{"compound": "Mo", "space_group": "Im-3m, No. 229", "system": "decohesion at a (100) layer of interstitial fluorine atoms, 2.52 F atoms/nm² (1 per 4 primitive surface cells), charge-neutral supercell, cleaved between atomic layers 1.58 Å apart", "method": "DFT-r2SCAN", "remark": "r2SCAN probably overstates the clean faces' magnetism", "traction (at a rigid opening of 0.25 Å) [GPa]": 21.7, "traction (at a rigid opening of 0.45 Å) [GPa]": 28.9, "traction (at a rigid opening of 0.65 Å) [GPa]": 30.7, "traction (at a rigid opening of 0.9 Å) [GPa]": 28.7, "traction (at a rigid opening of 1.4 Å) [GPa]": 20.0, "traction (at a rigid opening of 2.2 Å) [GPa]": 9.06}
{"compound": "IrAl3", "space_group": "P6_3/mmc, No. 194", "system": "brittle cleavage parallel to the (10-10) crystallographic plane, Na3As-type structure, cleaved through a shared atomic plane, Al-terminated on both sides", "method": "DFT-r2SCAN", "remark": "this cut was chosen for its relaxed work, and a flat one may break fewer bonds", "traction (at a rigid opening of 0.15 Å) [GPa]": 12.8, "traction (at a rigid opening of 0.3 Å) [GPa]": 18.8, "traction (at a rigid opening of 0.45 Å) [GPa]": 20.7, "traction (at a rigid opening of 0.6 Å) [GPa]": 20.2, "traction (at a rigid opening of 0.8 Å) [GPa]": 17.8, "traction (at a rigid opening of 1.05 Å) [GPa]": 12.5}
{"compound": "ZrO2", "space_group": "P42/nmc", "system": "cleavage on the (001) plane, tetragonal structure, cut between atomic planes 0.56 Å apart, with O outermost on both sides", "method": "DFT-r2SCAN", "traction (at a rigid opening of 1.4 Å) [GPa]": 9.44, "traction (at a rigid opening of 1.9 Å) [GPa]": 4.71, "traction (at a rigid opening of 2.6 Å) [GPa]": 1.74, "traction (at a rigid opening of 3.6 Å) [GPa]": 0.39}
{"compound": "InP", "space_group": "P6_3mc, No. 186", "system": "brittle cleavage parallel to the (10-10) crystallographic plane, WZ, layer spacing at cut 2.41 Å, both faces In–P terminated", "method": "DFT-r2SCAN", "traction (at a rigid opening of 1.4 Å) [GPa]": 7.37, "traction (at a rigid opening of 1.9 Å) [GPa]": 3.67, "traction (at a rigid opening of 2.6 Å) [GPa]": 1.25, "traction (at a rigid opening of 3.6 Å) [GPa]": 0.31}
{"compound": "Rh", "space_group": "Fm-3m", "system": "cleavage through a sheet of Pd on Rh sites in the (111) plane, 4.0 Pd per nm² or 1 per 4 primitive cells of the plane, neutral cell, cut between atomic planes 2.19 Å apart", "method": "DFT-r2SCAN", "remark": "r2SCAN probably overstates the clean faces' magnetism", "traction (at a rigid opening of 0.25 Å) [GPa]": 27.6, "traction (at a rigid opening of 0.45 Å) [GPa]": 32.3, "traction (at a rigid opening of 0.65 Å) [GPa]": 30.4, "traction (at a rigid opening of 0.9 Å) [GPa]": 25.0, "traction (at a rigid opening of 1.4 Å) [GPa]": 13.9, "traction (at a rigid opening of 2.2 Å) [GPa]": 4.56}
{"compound": "HfSi2", "space_group": "Cmcm, No. 63", "system": "brittle cleavage parallel to the (110) crystallographic plane, C49 structure, axes c < a < b, cut between atomic planes 0.70 Å apart, with Si outermost on both sides", "method": "DFT-r2SCAN", "remark": "r2SCAN probably overstates the clean faces' magnetism", "traction (at a rigid opening of 0.15 Å) [GPa]": 13.6, "traction (at a rigid opening of 0.3 Å) [GPa]": 21.7, "traction (at a rigid opening of 0.45 Å) [GPa]": 25.5, "traction (at a rigid opening of 0.6 Å) [GPa]": 26.3, "traction (at a rigid opening of 0.8 Å) [GPa]": 24.7, "traction (at a rigid opening of 1.05 Å) [GPa]": 21.3}
{"compound": "Ru", "space_group": "P6_3/mmc, No. 194", "system": "decohesion at a (0001) layer of cobalt atoms substituting for ruthenium, 5.26 Co atoms/nm² (1 per 3 primitive surface cells), charge-neutral supercell, cleaved between atomic layers 2.13 Å apart", "method": "DFT-r2SCAN", "traction (at a rigid opening of 0.25 Å) [GPa]": 30.6, "traction (at a rigid opening of 0.45 Å) [GPa]": 36.5, "traction (at a rigid opening of 0.55 Å) [GPa]": 37.1, "traction (at a rigid opening of 0.65 Å) [GPa]": 36.6, "traction (at a rigid opening of 0.9 Å) [GPa]": 32.4, "traction (at a rigid opening of 1.4 Å) [GPa]": 20.1}
{"compound": "RhSi", "space_group": "P2_13, No. 198", "system": "brittle cleavage parallel to the (110) crystallographic plane, B20 type, cut across a 0.44 Å interlayer gap, Si-terminated on both halves", "method": "DFT-r2SCAN", "traction (at a rigid opening of 0.15 Å) [GPa]": 17.4, "traction (at a rigid opening of 0.3 Å) [GPa]": 26.5, "traction (at a rigid opening of 0.45 Å) [GPa]": 29.8, "traction (at a rigid opening of 0.5 Å) [GPa]": 30.0, "traction (at a rigid opening of 0.6 Å) [GPa]": 29.4, "traction (at a rigid opening of 0.8 Å) [GPa]": 25.8}
{"compound": "NiAl", "space_group": "Pm-3m, No. 221", "system": "decohesion at a (110) layer of copper atoms substituting for nickel, Cu at 2.16 atoms per nm² = 1 per 4 primitive cells of the plane, no net charge, fracture between atomic planes spaced 2.02 Å, Ni+Al-terminated on both sides", "method": "DFT-r2SCAN", "traction (at a rigid opening of 0.25 Å) [GPa]": 21.4, "traction (at a rigid opening of 0.45 Å) [GPa]": 26.8, "traction (at a rigid opening of 0.53 Å) [GPa]": 27.3, "traction (at a rigid opening of 0.65 Å) [GPa]": 26.5, "traction (at a rigid opening of 0.9 Å) [GPa]": 22.8, "traction (at a rigid opening of 1.4 Å) [GPa]": 13.0}
{"compound": "TiSi2", "space_group": "Cmcm, No. 63", "system": "brittle cleavage parallel to the (100) crystallographic plane, C49 phase with a < c < b, cleaved so that one atomic plane's atoms go partly to each side, leaving 1 Ti and 1 Si per cell on top of one surface and 1 Ti and 3 Si per cell on the other", "method": "DFT-r2SCAN", "remark": "r2SCAN probably overstates the clean faces' magnetism; this cut was chosen for its relaxed work, and a flat one may break fewer bonds", "traction (at a rigid opening of 0.15 Å) [GPa]": 15.5, "traction (at a rigid opening of 0.3 Å) [GPa]": 24.9, "traction (at a rigid opening of 0.45 Å) [GPa]": 29.5, "traction (at a rigid opening of 0.6 Å) [GPa]": 30.4, "traction (at a rigid opening of 0.8 Å) [GPa]": 27.9, "traction (at a rigid opening of 1.05 Å) [GPa]": 22.2}
{"compound": "CoAl", "space_group": "Pm-3m, No. 221", "system": "brittle cleavage parallel to the (111) crystallographic plane, complementary Al- and Co-terminated surfaces, initial interplanar distance 0.81 Å at the cleavage plane", "method": "DFT-r2SCAN", "remark": "alternating moments, which are left out, would lower it", "traction (at a rigid opening of 1.4 Å) [GPa]": 24.3, "traction (at a rigid opening of 1.9 Å) [GPa]": 14.4, "traction (at a rigid opening of 3.6 Å) [GPa]": 1.75}
{"compound": "GaN", "space_group": "F-43m, No. 216", "system": "brittle cleavage parallel to the (110) crystallographic plane, gallium and nitrogen in the top layer of each fracture surface, split between planes spaced 1.59 Å apart", "method": "DFT-r2SCAN", "traction (at a rigid opening of 1.05 Å) [GPa]": 26.7, "traction (at a rigid opening of 1.4 Å) [GPa]": 17.2, "traction (at a rigid opening of 1.9 Å) [GPa]": 7.94, "traction (at a rigid opening of 2.6 Å) [GPa]": 2.89, "traction (at a rigid opening of 3.6 Å) [GPa]": 0.71}
{"compound": "Cu", "space_group": "Fm-3m, No. 225", "system": "decohesion at a (100) layer of nickel atoms substituting for copper, 3.92 Ni atoms/nm² (1 per 4 primitive surface cells), charge-neutral supercell, cleaved between atomic layers 1.79 Å apart", "method": "DFT-r2SCAN", "traction (at a rigid opening of 0.25 Å) [GPa]": 19.3, "traction (at a rigid opening of 0.45 Å) [GPa]": 24.5, "traction (at a rigid opening of 0.57 Å) [GPa]": 25.4, "traction (at a rigid opening of 0.65 Å) [GPa]": 24.9, "traction (at a rigid opening of 0.9 Å) [GPa]": 22.3, "traction (at a rigid opening of 1.4 Å) [GPa]": 13.6}
{"compound": "TiN", "space_group": "Fm-3m", "system": "cleavage through a sheet of Ta on Ti sites in the (100) plane, 2.79 Ta per nm² or 1 per 4 primitive cells of the plane, neutral cell, cut between atomic planes 2.12 Å apart, with Ti and N outermost on both sides", "method": "DFT-r2SCAN", "traction (at a rigid opening of 0.25 Å) [GPa]": 29.8, "traction (at a rigid opening of 0.38 Å) [GPa]": 32.3, "traction (at a rigid opening of 0.45 Å) [GPa]": 31.9, "traction (at a rigid opening of 0.65 Å) [GPa]": 27.2, "traction (at a rigid opening of 0.9 Å) [GPa]": 19.1, "traction (at a rigid opening of 1.4 Å) [GPa]": 7.40}